Simulation summary

Mg2NCl [R-3m, rhombohedral], shear strain of +1.5% between the [11-20] and [1-100] directions / GGA-PBEsol (remark: doubtful) / harmonic average of the effective mass of holes over crystal directions 0.710 m_e